Calculated properties

(111) face of bare iridium, ordered monolayer of the amine C18H39N (R-NH2 → RNH2*, R = octadecyl), grafting density 5.24 molecules/nm², 1 per simulation cell by rev-vdW-DF2 (remark: this kind of calculation missed its lab check; such changes were mostly too negative) => change in work function on coating -3.67 eV
(111) face of bare silver, ordered monolayer of the alcohol C4H10O (R-OH → RO* + ½ H2, R = butyl), grafting density 3.97 molecules/nm², 2 per simulation cell by rev-vdW-DF2 (remark: this kind of calculation missed its lab check; such changes were mostly too negative) => change in work function on coating -0.78 eV
(111) face of bare aluminum, ordered monolayer of the amine C4H11N (R-NH2 → RNH2*, R = butyl), grafting density 3.63 molecules/nm², 1 per simulation cell by BEEF-vdW on rev-vdW-DF2 geometries (remark: this kind of calculation missed its lab check; such changes were mostly too negative; a thicker slab binds a little more weakly) => change in work function on coating -2.40 eV
(111) face of bare rhodium, ordered monolayer of the amine C18H39N (R-NH2 → RNH2*, R = octadecyl), grafting density 4.02 molecules/nm², 1 per simulation cell by rev-vdW-DF2 (remark: this kind of calculation missed its lab check; such changes were mostly too negative) => change in work function on coating -2.88 eV
(111) face of bare gold, ordered monolayer of the alcohol C12H26O (R-OH → RO* + ½ H2, R = dodecyl), grafting density 5.49 molecules/nm², 2 per simulation cell by optB88-vdW on rev-vdW-DF2 geometries (remark: this kind of calculation missed its lab check; such changes were mostly too negative; noisy by about 0.05 eV; without the herringbone reconstruction) => change in work function on coating -0.70 eV
unfunctionalized TiN(100), ordered monolayer of C6H6O (R-OH → RO* + ½ H2, R = phenyl), grafting density 3.74 molecules/nm², 1 per simulation cell by BEEF-vdW on rev-vdW-DF2 geometries (remark: this kind of calculation missed its lab check; such changes were mostly too negative) => change in work function on coating 1.00 eV
bare α-Al2O3(1-102), ordered monolayer of the phosphonic acid C8H19O3P (R-PO(OH)2 → RPO3H* + H*, R = octyl, H* on a surface anion), 4.11 molecules per nm², 1 per cell by BEEF-vdW on rev-vdW-DF2 geometries (remark: this kind of calculation missed its lab check; such changes were mostly too negative) => change in work function on coating (the step in the vacuum level, with no band bending) -1.09 eV
bare GaN(10-10), ordered monolayer of the amine C10H6F17N (R-NH2 → RNH2*, R = 1H,1H,2H,2H-perfluorodecyl), 3.04 molecules per nm², 1 per cell by r2SCAN+rVV10 on rev-vdW-DF2 geometries (remark: this kind of calculation missed its lab check; such changes were mostly too negative; protons moved, so the layer isn't quite the equation's product) => change in work function on coating (the step in the vacuum level, with no band bending) 0.19 eV
hydroxylated rutile SnO2(110), with 4.7 terminal OH and 4.7 bridging OH per nm², ordered monolayer of the silanetriol C6H8O3Si (O-H* + R-Si(OH)3 → O-Si(OH)2R* + H2O, R = phenyl), grafting density 4.66 molecules/nm², 2 per simulation cell by BEEF-vdW on rev-vdW-DF2 geometries (remark: this kind of calculation missed its lab check; sensitive to the slab's thickness; such changes were mostly too negative; the silanes aren't cross-linked; includes a rearrangement of the surface; may be far off, as the layer closes the slab's gap) => change in work function on coating (the step in the vacuum level, with no band bending) -0.57 eV
unfunctionalized RuAl(110), ordered monolayer of the alcohol C8H18O (R-OH → RO* + ½ H2, R = octyl), grafting density 3.99 molecules/nm², 1 per simulation cell by r2SCAN+rVV10 on rev-vdW-DF2 geometries (remark: this kind of calculation missed its lab check; r2SCAN+rVV10's magnetism here may be an artefact; such changes were mostly too negative) => change in work function on coating -2.00 eV
bare Ni(111), ordered monolayer of the thiol C11H24OS (R-SH → RS* + ½ H2, R = 11-hydroxyundecyl), 3.85 molecules per nm², 1 per cell by r2SCAN+rVV10 on rev-vdW-DF2 geometries (remark: this kind of calculation missed its lab check; such changes were mostly too negative) => change in work function on coating -1.44 eV
(111) face of bare platinum, ordered monolayer of the phosphonic acid C8H19O3P (R-PO(OH)2 → RPO3* + H2, R = octyl), grafting density 3.75 molecules/nm², 1 per simulation cell by r2SCAN+rVV10 on rev-vdW-DF2 geometries (remark: this kind of calculation missed its lab check; such changes were mostly too negative) => change in work function on coating -1.34 eV